Within rev-vdW-DF2, GeSn3O4 in P4/mmm is found to have a density of 6.458 g/cm³, a mean distance to the nearest neighbour of 2.384 Å, a lattice constant a of 3.536 Å, a lattice constant c of 10.13 Å and a mean distance from the Ge site to its 2 nearest neighbours of 2.288 Å.
Ca3MnO4 in C2/m (-0.5% biaxial strain in the (010) plane) was studied in DFT-PBEsol, where its largest spin moment on one atom equals 4.310 μB, its energy relative to the unstrained cell equals 0.539 meV/atom and its mean in-plane stress, positive in tension equals -1.201 GPa.
Within DFT-HSE06, RbLiTe2 in P63/mmc is found to have a calculated smallest direct gap of 0.762 eV.
Ti2Pt2GeSi in R3m (+1.6% biaxial strain in the (0001) plane, other dimensions held) was studied in DFT-PBE, where its calculated band gap equals 0.78 eV.
Experiment gives Si0.5Ge0.5 (alloy, amorphous) an optical gap of 1.43 eV (film, hydrogenated a-Si,Ge:H, about 50 at.% Ge, magnetron sputtered, Tauc plot). SiGe in Cm was studied in DFT-PBE, where its calculated band gap equals 0.53 eV.
FeCoW2O8 in P2 (+2% biaxial strain in the (001) plane) was studied in DFT-PBE, where its longest distance from Co to its first shell of neighbours equals 2.202 Å and its strain normal to the (001) plane equals -1.456 %.
Within DFT (LDA), Sr2ZrSnO6 in P4/mmm (on the lattice of Sr2RuSnO6) is found to have a mean distance to the nearest neighbour of 2.122 Å and a mean distance from the Zr site to its 6 nearest neighbours of 1.985 Å.
face-centered cubic Co (-1.2% biaxial strain in the (001) plane) was studied in EAM (force field), where its energy relative to the unstrained cell equals 2.738 meV/atom and its mean in-plane stress, positive in tension equals -3.332 GPa.
PbGe3 in P3m1 was studied in PET-OMat-S (machine-learned potential) (remark: without LO-TO splitting), where its highest zone-center phonon frequency equals 246 cm⁻¹.
Within r2SCAN+D3(BJ), Hf2ZrS5Se in P3m1 (+1.5% biaxial strain in the (0001) plane, other dimensions held) is found to have a mean distance to the nearest neighbour of 2.571 Å, a shortest distance from S to its first shell of neighbours of 2.542 Å and a longest distance from S to its first shell of neighbours of 2.573 Å.
L12 Nb3Si was studied in SevenNet-l3i5 (machine-learned potential) (remark: doubtful: the cell is unstable against strain in DFT), where its shear modulus (Hill average) equals 13.61 GPa, its Young's modulus (Hill average) equals 39.82 GPa, its elastic constant C11 equals 184.6 GPa, its elastic constant C12 equals 175.5 GPa, its elastic constant C44 equals 27.20 GPa and its Poisson's ratio (Hill average) equals 0.463.
Pb2SiC in P-6m2 was studied in WC, where its density of states within about 0.2 eV of the Fermi level equals 0.676 states/eV per atom.
ScInN2 in P3m1 (+2.4% biaxial strain in the (0001) plane) was studied in DFT (LDA), where its calculated band gap equals 1.23 eV.
CuInSn in Cm was studied in PET-OMat-S (machine-learned potential), where its lowest optical phonon at the zone centre (negative if imaginary) equals 51.63 cm⁻¹.
Within PET-OMat-S (machine-learned potential), Fe2CoNi in I-4m2 is found to have a formation energy of 0.01 eV per atom.
Within DFT (LDA), CaHgAs in P63/mmc is found to have a density of states within about 0.2 eV of the Fermi level of 0.401 states/eV per atom.